Calculated properties

According to transition-state theory on RPBE//r2SCAN+rVV10, the reaction O-H* + SiHCl3 → O-SiCl3* + H2 (first ligand exchange) on OH-functionalized amorphous SiO$_{2}$ (4.1 groups/nm²) (cell area 1.45 nm²) (remark: r2SCAN+rVV10 missed its lab check on barriers; one patch of a glass that a learned potential made) has a decadic logarithm of the rate of passage over the barrier (s⁻¹ per empty site) starting from gas at 1 Torr and 100 °C of -18.6, a decadic logarithm of the rate of passage over the barrier (s⁻¹ per empty site) starting from gas at 1 Torr and 200 °C of -14.6, a decadic logarithm of the rate of passage over the barrier (s⁻¹ per empty site) starting from gas at 1 Torr and 300 °C of -11.9 and a decadic logarithm of the rate of passage over the barrier (s⁻¹ per empty site) starting from gas at 1 Torr and 400 °C of -10.0.